First-principles data

compound; symmetry; case; functional; remark; result
Y6ZnGeN8; P-42m; neutral Y interstitial, 32-atom cell; DFT-r2SCAN; doubtful: the moment doesn't fit the electron count, so bands are partly filled on this k-mesh; "M_tot per cell 2.185 μB; highest spin magnetic moment among all atomic sites 0.102 μB"
ADP (H6PNO4); I-42d, No. 122; Ge-for-P substitution, substituted fraction x = 1/4; rSCAN; -; M_tot per cell 1 μB
SnTlCl3; R3c, No. 161; In-for-Sn substitution, substituted fraction x = 1/6; r2SCAN0; doubtful; "M_tot per cell 1 μB; highest spin magnetic moment among all atomic sites 0.379 μB"
Fe2HfBa3O9; P-3m1, No. 164; neutral O self-interstitial, 30-atom simulation cell; DFT-r2SCAN; -; "M_tot per cell 16 μB; highest spin magnetic moment among all atomic sites 3.447 μB"